SnGe<sub>4</sub>S<sub>4</sub>Se [Cm, No. 8] / revTPSS / calculated energy gap between occupied and unoccupied states: 0.192 eV
CdAg<sub>4</sub>Ge<sub>2</sub>S<sub>7</sub> [Cc, No. 9], S-site As (AsS) (site 2 of 7), 1 in 14 / PBEsol (remark: doubtful: the moment doesn't fit the electron count, so bands are partly filled on this k-mesh) / calculated energy gap between occupied and unoccupied states: 0.000 eV
hexagonal WSi<sub>2</sub> [P6<sub>2</sub>22, No. 180], Si-site As (AsSi), 16.7% As / r²SCAN / calculated energy gap between occupied and unoccupied states: 0.000 eV
tetragonal perovskite MnKF<sub>3</sub> [I4/mcm, No. 140], Mn-site Fe (FeMn), 1 in 8 / HSE06 / calculated energy gap between occupied and unoccupied states: 3.796 eV / cell spin magnetic moment: 1 μ_B / maximum atom-resolved spin moment: 4.618 μ_B
Be3ZnS2Se2 [Cmm2], As substituting for S, 1 in 8 / r²SCAN0 / calculated energy gap between occupied and unoccupied states: 1.829 eV / cell spin magnetic moment: 1 μ_B / maximum atom-resolved spin moment: 0.285 μ_B
InAgSe<sub>2</sub> [R-3m, No. 166], Ag-site Pb (PbAg), 25% Pb / r²SCAN / calculated energy gap between occupied and unoccupied states: 0.000 eV
In3NP2 [Cm], C substituting for N (site 2 of 2), 1 in 6 / PBEsol (remark: doubtful: it relaxed to a cell whose proportions differ from the given one's by over 8%) / calculated energy gap between occupied and unoccupied states: 0.000 eV
3R-GaSe, Se-site Mg (MgSe) (site 1 of 2), 1 in 14 / TASK / calculated energy gap between occupied and unoccupied states: 0.000 eV